DFT results

r2SCAN + T-matrix and Boltzmann transport predicts that an antimony substitutional on gallium (Sb$_{\mathrm{Ga}}$) in β-gallium oxide (C2/m, #12) (Ga_oct site, charge state +2, n$_{def}$ = 1 × 10²⁰ cm⁻³, scattering by free carriers not included) (remark: this method missed its lab check on dopants that give free carriers) has a mean phonon-defect scattering rate τ⁻¹ at 1.5 THz from the mass perturbation V$_{M}$ alone of 0.29 ns⁻¹, a mean phonon-defect scattering rate τ⁻¹ at 2 THz from the mass perturbation V$_{M}$ alone of 1.3 ns⁻¹, a mean phonon-defect scattering rate τ⁻¹ at 3 THz from the mass perturbation V$_{M}$ alone of 12 ns⁻¹, a mean phonon-defect scattering rate τ⁻¹ at 4 THz from the mass perturbation V$_{M}$ alone of 28 ns⁻¹ and a mean phonon-defect scattering rate τ⁻¹ at 6 THz from the mass perturbation V$_{M}$ alone of 16 ns⁻¹.

rev-vdW-DF2 gives a single F atom adsorbed on the Se side of free-standing 2H Janus MoSSe monolayer (remark: not checked against measurements) a binding energy of the free neutral atom to the sheet (positive if bound) of 1.91 eV.

r2SCAN ΔSCF predicts that a pair made of a substitutional carbon impurity and a substitutional indium impurity (C$_{\mathrm{Si}}$–In$_{\mathrm{Si}}$) in silicon (charge -1, atom: C with 3 Si at 1.95 Å and 1 In at 2.31 Å, part of the defect) (remark: such values missed their lab check; one k-point can split like atoms by about 0.3 eV) has a ΔE$_{B}$(C 1s) relative to C_Si (q = 0) of -1.02 eV, an initial-state term of ΔE$_{B}$(C 1s) (reference: C on the Si site, defect charge 0) of -0.99 eV and a C 1s XPS shift due to final-state effects (referenced to carbon substituting for silicon in the 0 charge state) of -0.03 eV.

LAK + Landauer transport gives the Σ3 (22-1)/(001)[1-10] asymmetric tilt grain boundary in fcc Rh (remark: the same calculation in r2SCAN missed its lab check) an AR of 0.326 fΩ m², an average electron reflection coefficient, incident from the (22-1) grain of 41.7 %, an average electron reflection coefficient, incident from the (001) grain of 44.8 % and an areal Landauer conductance of 1.327 ×10¹⁵ S/m².

optB88-vdW//rev-vdW-DF2 predicts that SiF$_{4}$ on Ni/Si-terminated NiSi(111) (remark: the same calculation in rev-vdW-DF2 missed its lab check on binding energies) has an adsorption free energy in the harmonic approximation at 200 °C and 10 Pa of 0.77 eV, an adsorption free energy in the harmonic approximation at 300 °C and 10 Pa of 0.98 eV and an adsorption free energy in the harmonic approximation at 400 °C and 10 Pa of 1.19 eV.

r2SCAN+rVV10 gives an isolated slab with 5 metal-atom layers built from bulk ferroelectric Pca21 HfO$_{2}$ in the (111) orientation (polarization along c, H$_{2}$O adsorbed on both sides, 6 per side per 45 Å² surface cell) (remark: not checked against measurements) a ΔE$_{bulk}$ of the parent phase relative to the m-phase (P21/c) of 44.8 meV per cation.

CCSD(T)//ωB97X-D3(BJ) predicts that gaseous LuO (name: lutetium monoxide) (remark: not checked against measurements) has an ionisation energy (vertical) of 6.70 eV, an adiabatic ionisation potential (AIP) of 6.72 eV, an electron affinity at the fixed neutral geometry of 1.54 eV, an electron affinity (adiabatic) of 1.63 eV and an anion vertical detachment energy of 1.62 eV.

r2SCAN-D4//ωB97X-D3(BJ) gives gaseous NiCl2(NH3)⁺ (doublet, cation of: amminedichloronickel) (remark: a ground state's spin is unsure) a quartet–doublet electronic energy gap (E$_{Q}$ − E$_{D}$) of -0.57 eV.